Simulation summary

harmonic transition-state theory on rev-vdW-DF2 run on the reaction CNC(CH2)NC* → CH2CNC* + CN* on Ru(0001) (remark: this method missed its lab check on barriers) finished: log10 k_fwd (s⁻¹) at 200 °C = 2.7, log10 k_fwd (s⁻¹) at 300 °C = 4.7, log10 k_fwd (s⁻¹) at 400 °C = 6.0, log10 of the reverse reaction rate per site in s⁻¹ at unit coverages and 300 °C = 4.4
harmonic transition-state theory on RPBE//rev-vdW-DF2 run on bond scission of adsorbed AlCl2 that gives AlCl* and Cl* on molybdenum (111) finished: log10 k_fwd (s⁻¹) at 200 °C = 11.4, log10 k_fwd (s⁻¹) at 300 °C = 11.6, log10 k_fwd (s⁻¹) at 400 °C = 11.8, log10 of the reverse reaction rate per site in s⁻¹ at unit coverages and 300 °C = 9.4